Formula, Space group, Functional, Bulk modulus [GPa]
Sc3Fe, Cmcm, r²SCAN, 61